DFT results

The (100) face of γ-Li₃PS₄ (top layer Li, then S, from the bulk band edges) was studied in r2SCAN, where its E_vac − E_VBM equals 5.50 eV. Within r2SCAN+rVV10, the (110) face of orthorhombic Hg₂CdSeS₂ (No. 36) (top layer HgCdSeS, then Hg₂S₂, from the bulk band edges) is found to have an E_vac − E_VBM of 5.76 eV. The (101̄0) face of rhombohedral WTeO₆ (No. 148) (top layer 2 O, then WTeO₂, from the bulk band edges) was studied in HSE06, where its E_vac − E_VBM equals 10.26 eV. Within r2SCAN+rVV10, the (010) face of orthorhombic perovskite BaZrS₃ (top layer BaS, then S, from the bulk band edges) is found to have an E_vac − E_VBM of 4.28 eV. The (100) face of tetragonal B₂SeS₂ (No. 109) (top layer B (out of BS), then S (out of BS) and B₂Se₂S₂, from the bulk band edges) was studied in HSE06, where its E_vac − E_VBM equals 6.46 eV. Within HSE06, the (001) face of tetragonal CO₂ (No. 136) (top layer a half-occupied layer of CO₂, then CO₂, from the bulk band edges) is found to have an E_vac − E_VBM of 9.44 eV. Within r2SCAN, the (001) surface of Ba2CaUO6 (P21/c) (ending in 2 O over CaU, from the bulk band edges) is found to have an E_vac − E_VBM of 4.39 eV. Within r2SCAN+rVV10, the (011̄8) face of rhombohedral HgCdSeS (No. 160) (top layer HgCdSeS, then HgCdSeS, from the bulk band edges) is found to have an E_vac − E_VBM of 5.55 eV.